1. polar o-phase (Pca21) HfO₂ (100) film with 12 layers of metal ions and vacuum on both sides, polar along c, both faces bare: r2SCAN+rVV10 (remark: not checked against measurements; the k-mesh can miss a band edge) electron affinity E_vac − EC (bulk EC, avg. of both faces) 3.05 eV
2. CaPtGa (Pnma, orthorhombic), DFT-r2SCAN optimised structure, b0 < a0 < c0: LAK + Boltzmann transport with a constant mean free path (remark: the same calculation in r2SCAN missed its lab check; the mean Hall coefficient's sign depends on the scattering that is assumed; so anisotropic that a polycrystal's value can lie far from the mean) ordinary low-field Hall coefficient RH for B ∥ a at 295 K (negative for electrons) 1.14 ×10⁻¹⁰ m³/C, low-field ordinary Hall constant at 295 K for a field applied along the b direction (positive if hole-like) -2.45 ×10⁻¹⁰ m³/C, ordinary part of the weak-field Hall coefficient at 295 K for H//c (RH < 0 if electron-like) 0.846 ×10⁻¹⁰ m³/C, directionally averaged low-field Hall coefficient R0 at T = 295 K -0.155 ×10⁻¹⁰ m³/C
3. gas-phase electron-impact dissociative ionization e + NiOF → NiF⁺ + O + 2e: ωB97M-V//ωB97X-D3(BJ) (remark: not checked against measurements; unsure, as CCSD(T) disagrees) thermochemical threshold at 0 K 12.89 eV
4. gaseous GeCl(OH), name: chloro(hydroxo)germanium: binary-encounter-Bethe (BEB) theory on Hartree-Fock orbitals with an ωB97M-V threshold (remark: not checked against measurements) total EI cross section (12 eV) 0.204 Å², total EI cross section (15 eV) 1.14 Å², total EI cross section (20 eV) 2.99 Å², total EI cross section (30 eV) 5.53 Å², total EI cross section (50 eV) 7.54 Å², total EI cross section (70 eV) 7.94 Å²
5. CH₃C(CH₂)C(CH₃)CH₃ adsorbate on RuAl(100), Al-terminated: rev-vdW-DF2 (remark: this method missed its lab check) formation energy relative to CH₄(g) and H₂(g) 3.68 eV
6. bixbyite In2O3 (Ia-3), vacancy on In's site, S6-symmetric In site, charge -3, no free-carrier scattering, 1e20 defects/cm³: HSE06 (partly with r2SCAN force constants) + T-matrix and Boltzmann transport (remark: the same calculation in r2SCAN missed its lab check on dopants that give free carriers; the defect's scattering is probably a little low; a lower structure may have been missed; this charge state may not be the stable one) phonon thermal conductivity at 200 K 13.1 W/(m·K), phonon thermal conductivity at 400 K 7.21 W/(m·K), phonon thermal conductivity at 600 K 5.25 W/(m·K)
7. the gas-phase dissociation CoBr2⁻ → CoBr + Br⁻: ωB97M-V//ωB97X-D3(BJ) (remark: not checked against measurements) energy of dissociation at 0 K 2.89 eV
8. otherwise clean GaN(11-20), reaction CH3* + H* → CH4(g) (recombinative desorption) at two bonded surface atoms (Ga-CH3 and N-H), 1.14 nm² cell: r2SCAN+rVV10 (remark: not checked against measurements) ΔE to the non-interacting products (reaction energy) 0.92 eV, reaction energy with products still adsorbed 0.67 eV, ΔE_des of the gaseous product 0.25 eV
9. Si-terminated CoSi₂(111) with an adlayer of CH₃O, in-plane cell area 1.12 nm²: optB88-vdW//rev-vdW-DF2 (remark: not checked against measurements; the surface itself rearranges; the thin slab's top layer has slid) E_f/adsorbate (mean) at 6.3 per nm², gas references CH₄, H₂O and H₂ -0.01 eV, E_f/adsorbate (mean) at 8.1 per nm², gas references CH₄, H₂O and H₂ -0.03 eV, E_f/adsorbate (mean) at 9.0 per nm², gas references CH₄, H₂O and H₂ 0.13 eV, E_f/adsorbate (mean) at 9.9 per nm², gas references CH₄, H₂O and H₂ 0.22 eV
10. hydroxylated monoclinic ZrO2(-111), with 4.5 bridging OH per nm², reaction O-H* + HfCl4 → O-HfCl3* + HCl at a full inhibitor layer of (dimethylamino)trimethylsilane (bound by SiMe3(NMe2) + H* → SiC3H9* + C2H7N; 3.0 per nm²), 1.33 nm² cell: rev-vdW-DF2//r2SCAN+rVV10 (remark: not checked against measurements; a higher saddle may lie on the way; from a constrained structure, not a true saddle; the true top may be higher) transition-state energy relative to the separated reactants 1.05 eV, activation energy from the adsorbed state 1.35 eV, change in transition-state energy on inhibition, inhibited minus uninhibited, most favourable site on each surface 3.01 eV
11. ionization equilibrium [TaF₂(OH)₄]⁻ ⇌ H⁺ + [TaOF₂(OH)₃]²⁻ in water: ωB97M-V/SMD//B3LYP-D4 with 12 explicit outer waters plus a DLPNO-CCSD(T) correction found without them (remark: the same calculation in ωB97M-V/SMD missed its lab check; the method's mean absolute error on like measurements is 1.9 log units) negative base-10 logarithm of the acid dissociation constant at 25 °C 4.1
12. hydrogen interstitial defect in amorphous In-Ga-Zn oxide of metal composition In:Ga:Zn = 2:1:1, N = 171 atoms, sample 4, EF − E_CBM = 0, with respect to ½H₂: HSE06 (remark: a learned potential made the glass; the activation energy is too high, to judge by measurements) E_form,min + E_mig (long-range), charge +1 -0.05 eV
13. polar orthorhombic (Pca21) Hf0.5Zr0.5O2 with Gd on 12.5% of the cation sites, Ti on 6.25% of the cation sites and compensating vacancies on 3.12% of the O sites, stress-free, one quasi-random Hf13Zr13Gd4Ti2O62 cell, uniform polarization reversal with oxygen crossing the cation planes, through Pbcm: PBEsol (remark: not checked against measurements; the polar phase is strongly distorted) ferroelectric switching energy barrier 139.0 meV per formula unit, reaction energy of polarization switching, E_final − E_initial, without dopant rearrangement 39.9 meV per formula unit, ½ΔP on switching, c-axis component 69.9 μC/cm²
14. gas-phase reaction BiMe2(SMe) → BiMe2 + SMe: a collision-limit estimate on PBE0-D3(BJ) (remark: not checked against measurements) log10 of an upper bound on the high-pressure rate constant in s⁻¹ at 200 °C -6.3, log10 of an upper bound on the high-pressure rate constant in s⁻¹ at 300 °C -2.0, log10 of an upper bound on the high-pressure rate constant in s⁻¹ at 400 °C 1.0
15. amorphous TiO2 with 4.1 OH per nm², reaction C6H6N* + H2 → aniline + H* at a full inhibitor layer of aniline (bound by aniline + OH* → C6H6N* + H2O; 2.7 per nm²), 1.46 nm² cell, gas at 10 Pa: transition-state theory on r2SCAN+rVV10 (remark: this method missed its lab check on layers' densities and losses; one patch of a glass that a learned potential made) decadic logarithm of the rate constant for release of the gaseous product from the surface in s⁻¹ at 250 °C 7.5, log10 of the reactive sticking coefficient at 250 °C -13.0
16. Rh(PF₃) adsorption on Si-terminated MnP-type RhSi(011), axes ordered b < a < c: r2SCAN+rVV10//rev-vdW-DF2 (remark: the same calculation in rev-vdW-DF2 missed its lab check) ΔE_form (ref. Rh(s), HF(g), PH₃(g), H₂(g)) -2.84 eV